Computed values

Compound  System  Functional  Remark  Intrinsic coercive field from the maximum slope of the switching path, forward [MV/cm]  Theoretical intrinsic coercivity from the steepest slope of the polarization-reversal path, backward [MV/cm]
polar orthorhombic ZrO₂ containing Ge on 3.12% of cation sites and uncompensated V_O on 3.12% of O sites  stress-free, single Zr₃₁GeO₆₂ special quasirandom structure, collective polarization reversal through the Pbcm intermediate with oxygen crossing the cation planes  DFT-PBEsol  the same calculation in r2SCAN+rVV10 missed its lab check; real films switch at far lower fields  12.2  12.2